First-principles data

## Co$_8$Ni (space group I4/mmm)
r2SCAN meta-GGA results
volume per atom: 10.8 A^3/atom